Task: estimate the DFT (LDA) result for wurtzite GaN doped with 16.7% Lu on the cation sites ((0001) film at -3% biaxial strain, one quasi-random Ga40Lu8N48 cell) (remark: not checked against measurements).
Answer: longitudinal wave velocity along the c axis at constant electric displacement 7.05 km s⁻¹

Q: What does r2SCAN+rVV10 give for wurtzite AlN with Mg on 16.7% of the cation sites and Hf on 16.7% of the cation sites ((0001) film at -1% biaxial strain, one quasi-random Al32Mg8Hf8N48 cell) (remark: not checked against measurements)?
A: The longitudinal wave velocity along the c axis at constant electric displacement is 7.88 km s⁻¹.

Task: estimate the r2SCAN+rVV10 result for wurtzite AlN doped with 33.3% In on the cation sites ((0001) film at -3% biaxial strain, one quasi-random Al32In16N48 cell) (remark: not checked against measurements).
Answer: longitudinal wave velocity along the c axis at constant electric displacement 8.96 km s⁻¹

Task: estimate the hybrid DFT (HSE06) result for wurtzite Al0.75Sc0.25N with Zn on 4.17% of the cation sites and Hf on 4.17% of the cation sites (stress-free, one quasi-random Al32Sc12Hf2Zn2N48 cell).
Answer: longitudinal wave velocity along the c axis at constant electric displacement 8.49 km s⁻¹

Task: estimate the hybrid DFT (HSE06) result for B-doped wurtzite AlN with B on 25% of cation sites, filling adjacent (0001) planes one after another (stress-free, Al36B12N48 cell).
Answer: longitudinal wave velocity along the c axis at constant electric displacement 11.83 km s⁻¹

Q: What does DFT (r2SCAN) give for wurtzite AlN with Sc on 20.8% of the cation sites (stress-free, one quasi-random Al38Sc10N48 cell)?
A: The longitudinal wave velocity along the c axis at constant electric displacement is 9.69 km s⁻¹.

Task: estimate the DFT (r2SCAN) result for Ca-Zr co-doped wurtzite Al0.75Sc0.25N with 4.17% Ca and 4.17% Zr on the cation sites (stress-free, one quasi-random Al32Sc12Zr2Ca2N48 cell).
Answer: longitudinal wave velocity along the c axis at constant electric displacement 8.86 km s⁻¹

Q: What does DFT (PBEsol) give for wurtzite GaN doped with 50% Lu on the cation sites (stress-free, one quasi-random Ga24Lu24N48 cell) (remark: not checked against measurements)?
A: The longitudinal wave velocity along the c axis at constant electric displacement is 4.88 km s⁻¹.